Computed values

- Ni<sub>9</sub>ZnP<sub>2</sub> (nickel zinc phosphide) [P4/mmm]: r2SCAN elastic stiffness constant C<sub>33</sub> 297.2 GPa, elastic stiffness constant C<sub>44</sub> 102.6 GPa, ν<sub>VRH</sub> 0.326, aggregate compressional wave velocity V<sub>P</sub> 6.190 km s⁻¹, v<sub>t</sub> (polycrystal) 3.147 km s⁻¹, θ<sub>D</sub> from the mean sound velocity 479.2 K
- CoB (cobalt boride) [I4<sub>1</sub>/amd]: PBEsol elastic stiffness constant C<sub>33</sub> 574.3 GPa, elastic stiffness constant C<sub>44</sub> 171.3 GPa, ν<sub>VRH</sub> 0.301, aggregate compressional wave velocity V<sub>P</sub> 8.239 km s⁻¹, v<sub>t</sub> (polycrystal) 4.395 km s⁻¹, θ<sub>D</sub> from the mean sound velocity 743.5 K; vs lab value: CoB (Pnma): Debye temperature 696 K (calorimetric, low-temperature specific heat)
- AlScAgLiS<sub>4</sub> [I-4], same cell size and shape as LiAgAlGaS<sub>4</sub>: HSE06 elastic stiffness constant C<sub>33</sub> 65.57 GPa, elastic stiffness constant C<sub>44</sub> 18.83 GPa, ν<sub>VRH</sub> 0.400, aggregate compressional wave velocity V<sub>P</sub> 5.077 km s⁻¹, v<sub>t</sub> (polycrystal) 2.075 km s⁻¹, θ<sub>D</sub> from the mean sound velocity 254.4 K
- RbGaAsH [P63mc], on the lattice of RbAlAsH: HSE06 elastic stiffness constant C<sub>33</sub> 49.33 GPa, elastic stiffness constant C<sub>44</sub> 21.51 GPa, ν<sub>VRH</sub> 0.219, aggregate compressional wave velocity V<sub>P</sub> 4.006 km s⁻¹, v<sub>t</sub> (polycrystal) 2.402 km s⁻¹, θ<sub>D</sub> from the mean sound velocity 276.9 K
- Pt<sub>10</sub>AlGaAs<sub>2</sub> (platinum aluminum gallium arsenide) [I4/mmm]: HSEsol elastic stiffness constant C<sub>33</sub> 325.6 GPa, elastic stiffness constant C<sub>44</sub> 93.51 GPa, ν<sub>VRH</sub> 0.345, aggregate compressional wave velocity V<sub>P</sub> 4.560 km s⁻¹, v<sub>t</sub> (polycrystal) 2.215 km s⁻¹, θ<sub>D</sub> from the mean sound velocity 299.2 K
- ZrP<sub>2</sub>O<sub>6</sub>H<sub>2</sub> [P-3m1], same cell size and shape as ZrP<sub>2</sub>O<sub>6</sub>F<sub>2</sub>: r²SCAN+D3(BJ) elastic stiffness constant C<sub>33</sub> 7.24 GPa, elastic stiffness constant C<sub>44</sub> 8.11 GPa, ν<sub>VRH</sub> 0.207
- CaPb2Te3 [P-3m1], on the lattice of SrPb2Te3: r2SCAN elastic stiffness constant C<sub>33</sub> 55.32 GPa, elastic stiffness constant C<sub>44</sub> 30.21 GPa, ν<sub>VRH</sub> 0.227, aggregate compressional wave velocity V<sub>P</sub> 3.136 km s⁻¹, v<sub>t</sub> (polycrystal) 1.865 km s⁻¹, θ<sub>D</sub> from the mean sound velocity 186.1 K
- TiZr<sub>4</sub>C<sub>2</sub>Se [P-6m2]: r2SCAN elastic stiffness constant C<sub>33</sub> 240.1 GPa, elastic stiffness constant C<sub>44</sub> 88.35 GPa, ν<sub>VRH</sub> 0.222, aggregate compressional wave velocity V<sub>P</sub> 6.403 km s⁻¹, v<sub>t</sub> (polycrystal) 3.830 km s⁻¹, θ<sub>D</sub> from the mean sound velocity 490.1 K
- hcp Kr [P6<sub>3</sub>/mmc], pressure: 1.5 GPa: BEEF-vdW elastic stiffness constant C<sub>33</sub> 19.75 GPa, elastic stiffness constant C<sub>44</sub> 3.48 GPa, ν<sub>VRH</sub> 0.337
- Mg-Pt-In compound Mg<sub>3</sub>Pt<sub>2</sub>In<sub>2</sub> [R-3m]: r2SCAN elastic stiffness constant C<sub>33</sub> 151.8 GPa, elastic stiffness constant C<sub>44</sub> 27.69 GPa, ν<sub>VRH</sub> 0.364, aggregate compressional wave velocity V<sub>P</sub> 3.968 km s⁻¹, v<sub>t</sub> (polycrystal) 1.835 km s⁻¹, θ<sub>D</sub> from the mean sound velocity 230.0 K
- FeO<sub>4</sub> (iron oxide) [I-42m]: r²SCAN+D3(BJ) elastic stiffness constant C<sub>33</sub> 32.40 GPa, elastic stiffness constant C<sub>44</sub> 8.55 GPa, ν<sub>VRH</sub> 0.293
- Sc<sub>2</sub>CF<sub>2</sub> [R-3m]: rev-vdW-DF2 elastic stiffness constant C<sub>33</sub> 42.29 GPa, elastic stiffness constant C<sub>44</sub> 11.46 GPa, ν<sub>VRH</sub> 0.235
- K<sub>2</sub>Mg<sub>2</sub>SbBi [P4mm]: LDA elastic stiffness constant C<sub>33</sub> 41.67 GPa, elastic stiffness constant C<sub>44</sub> 11.36 GPa, ν<sub>VRH</sub> 0.253, aggregate compressional wave velocity V<sub>P</sub> 3.413 km s⁻¹, v<sub>t</sub> (polycrystal) 1.962 km s⁻¹, θ<sub>D</sub> from the mean sound velocity 207.2 K
- Mo-Pt-Al compound MoPt<sub>2</sub>Al<sub>4</sub> [R-3m]: r2SCAN elastic stiffness constant C<sub>33</sub> 274.1 GPa, elastic stiffness constant C<sub>44</sub> 71.53 GPa, ν<sub>VRH</sub> 0.309, aggregate compressional wave velocity V<sub>P</sub> 5.469 km s⁻¹, v<sub>t</sub> (polycrystal) 2.875 km s⁻¹, θ<sub>D</sub> from the mean sound velocity 383.2 K
- ordered NaBr<sub>0.5</sub>I<sub>0.5</sub> [P4/mmm]: vdW-DF3-opt2 elastic stiffness constant C<sub>33</sub> 43.91 GPa, elastic stiffness constant C<sub>44</sub> 8.20 GPa, ν<sub>VRH</sub> 0.261, aggregate compressional wave velocity V<sub>P</sub> 3.152 km s⁻¹, v<sub>t</sub> (polycrystal) 1.793 km s⁻¹, θ<sub>D</sub> from the mean sound velocity 191.5 K
- CdIn<sub>2</sub>Se<sub>4</sub> (cadmium indium selenide) [P-42m]: PBEsol elastic stiffness constant C<sub>33</sub> 40.83 GPa, elastic stiffness constant C<sub>44</sub> 21.75 GPa, ν<sub>VRH</sub> 0.286, aggregate compressional wave velocity V<sub>P</sub> 3.140 km s⁻¹, v<sub>t</sub> (polycrystal) 1.720 km s⁻¹, θ<sub>D</sub> from the mean sound velocity 187.4 K
- SrMgAl3 [I-4m2]: HSE06 elastic stiffness constant C<sub>33</sub> 111.2 GPa, elastic stiffness constant C<sub>44</sub> 48.16 GPa, ν<sub>VRH</sub> 0.192, aggregate compressional wave velocity V<sub>P</sub> 6.160 km s⁻¹, v<sub>t</sub> (polycrystal) 3.804 km s⁻¹, θ<sub>D</sub> from the mean sound velocity 435.7 K
- AlZnCo<sub>2</sub>Cu<sub>2</sub>Ti<sub>2</sub> [P-4m2], same cell size and shape as Ti<sub>2</sub>Ir<sub>2</sub>Co<sub>2</sub>ZnAl: PBEsol elastic stiffness constant C<sub>33</sub> 175.9 GPa, elastic stiffness constant C<sub>44</sub> 82.25 GPa, ν<sub>VRH</sub> 0.331, aggregate compressional wave velocity V<sub>P</sub> 5.532 km s⁻¹, v<sub>t</sub> (polycrystal) 2.781 km s⁻¹, θ<sub>D</sub> from the mean sound velocity 394.5 K
- Rh4PdSi2 [R-3m]: PBEsol elastic stiffness constant C<sub>33</sub> 227.8 GPa, elastic stiffness constant C<sub>44</sub> 93.68 GPa, ν<sub>VRH</sub> 0.402, aggregate compressional wave velocity V<sub>P</sub> 5.379 km s⁻¹, v<sub>t</sub> (polycrystal) 2.177 km s⁻¹, θ<sub>D</sub> from the mean sound velocity 305.4 K
- K<sub>2</sub>CuAuC<sub>4</sub> (potassium copper gold carbide) [P4/mmm], same cell size and shape as Rb<sub>2</sub>CuAuC<sub>4</sub>: PBEsol elastic stiffness constant C<sub>33</sub> 364.8 GPa, elastic stiffness constant C<sub>44</sub> 1.05 GPa, ν<sub>VRH</sub> 0.268
- InGa<sub>2</sub>AlSb<sub>4</sub> (indium gallium aluminum antimonide) [I-4]: PBEsol elastic stiffness constant C<sub>33</sub> 74.57 GPa, elastic stiffness constant C<sub>44</sub> 35.12 GPa, ν<sub>VRH</sub> 0.267, H<sub>V</sub> (empirical estimate) 4.156 GPa, aggregate compressional wave velocity V<sub>P</sub> 4.046 km s⁻¹, v<sub>t</sub> (polycrystal) 2.281 km s⁻¹
- La-Au-Al compound LaAu<sub>4</sub>Al<sub>3</sub> [P4/mmm]: PBEsol elastic stiffness constant C<sub>33</sub> 173.9 GPa, elastic stiffness constant C<sub>44</sub> 25.37 GPa, ν<sub>VRH</sub> 0.376, aggregate compressional wave velocity V<sub>P</sub> 3.673 km s⁻¹, v<sub>t</sub> (polycrystal) 1.640 km s⁻¹, θ<sub>D</sub> from the mean sound velocity 204.3 K
- CuTi<sub>2</sub>Sb<sub>3</sub> (copper titanium antimonide) [P-4m2], same cell size and shape as CuTa<sub>2</sub>Sb<sub>3</sub>: HSE06 elastic stiffness constant C<sub>33</sub> 174.2 GPa, elastic stiffness constant C<sub>44</sub> 47.09 GPa, ν<sub>VRH</sub> 0.264, aggregate compressional wave velocity V<sub>P</sub> 4.951 km s⁻¹, v<sub>t</sub> (polycrystal) 2.805 km s⁻¹, θ<sub>D</sub> from the mean sound velocity 344.9 K
- Ba<sub>5</sub>P<sub>2</sub>OSe [P4/mmm]: HSE06 elastic stiffness constant C<sub>33</sub> 75.80 GPa, elastic stiffness constant C<sub>44</sub> 20.31 GPa, ν<sub>VRH</sub> 0.256, aggregate compressional wave velocity V<sub>P</sub> 3.943 km s⁻¹, v<sub>t</sub> (polycrystal) 2.259 km s⁻¹, θ<sub>D</sub> from the mean sound velocity 231.6 K
- Sc-Zr-Ti-Pb compound ScZr<sub>4</sub>TiPb<sub>4</sub> [P4/m]: HSE06 elastic stiffness constant C<sub>33</sub> 148.8 GPa, elastic stiffness constant C<sub>44</sub> 69.51 GPa, ν<sub>VRH</sub> 0.277, aggregate compressional wave velocity V<sub>P</sub> 4.316 km s⁻¹, v<sub>t</sub> (polycrystal) 2.399 km s⁻¹, θ<sub>D</sub> from the mean sound velocity 278.6 K
- Al<sub>3</sub>GaP<sub>3</sub>As [P3m1]: r2SCAN elastic stiffness constant C<sub>33</sub> 184.8 GPa, elastic stiffness constant C<sub>44</sub> 40.51 GPa, ν<sub>VRH</sub> 0.257, H<sub>V</sub> (empirical estimate) 7.549 GPa, aggregate compressional wave velocity V<sub>P</sub> 6.966 km s⁻¹, v<sub>t</sub> (polycrystal) 3.986 km s⁻¹
- Rh-Cu-Al compound Rh<sub>3</sub>CuAl<sub>2</sub> [P3m1]: HSE06 elastic stiffness constant C<sub>33</sub> 352.0 GPa, elastic stiffness constant C<sub>44</sub> 59.66 GPa, ν<sub>VRH</sub> 0.302, aggregate compressional wave velocity V<sub>P</sub> 5.771 km s⁻¹, v<sub>t</sub> (polycrystal) 3.074 km s⁻¹, θ<sub>D</sub> from the mean sound velocity 428.9 K
- WTiS<sub>4</sub> (tungsten titanium sulfide) [P-6m2]: r²SCAN+D3(BJ) elastic stiffness constant C<sub>33</sub> 54.24 GPa, elastic stiffness constant C<sub>44</sub> 11.38 GPa, ν<sub>VRH</sub> 0.255
- TlInF6 [R-3]: PBEsol elastic stiffness constant C<sub>33</sub> 55.07 GPa, elastic stiffness constant C<sub>44</sub> 31.92 GPa, ν<sub>VRH</sub> 0.150, aggregate compressional wave velocity V<sub>P</sub> 2.590 km s⁻¹, v<sub>t</sub> (polycrystal) 1.662 km s⁻¹, θ<sub>D</sub> from the mean sound velocity 219.0 K
- Ta<sub>2</sub>HfSiC<sub>4</sub> [P3m1]: HSE06 elastic stiffness constant C<sub>33</sub> 272.0 GPa, elastic stiffness constant C<sub>44</sub> 57.14 GPa, ν<sub>VRH</sub> 0.344, aggregate compressional wave velocity V<sub>P</sub> 5.490 km s⁻¹, v<sub>t</sub> (polycrystal) 2.678 km s⁻¹, θ<sub>D</sub> from the mean sound velocity 376.4 K
- TlRbLa₂O₄ [P6̄m2]: optB88-vdW elastic stiffness constant C<sub>33</sub> 104.2 GPa, elastic stiffness constant C<sub>44</sub> 18.17 GPa, ν<sub>VRH</sub> 0.316, aggregate compressional wave velocity V<sub>P</sub> 4.135 km s⁻¹, v<sub>t</sub> (polycrystal) 2.145 km s⁻¹, θ<sub>D</sub> from the mean sound velocity 264.9 K
- InScO<sub>3</sub> (indium scandium oxide) [P6<sub>3</sub>/mmc]: PBEsol elastic stiffness constant C<sub>33</sub> 252.3 GPa, elastic stiffness constant C<sub>44</sub> 63.65 GPa, ν<sub>VRH</sub> 0.336, aggregate compressional wave velocity V<sub>P</sub> 6.756 km s⁻¹, v<sub>t</sub> (polycrystal) 3.357 km s⁻¹, θ<sub>D</sub> from the mean sound velocity 479.7 K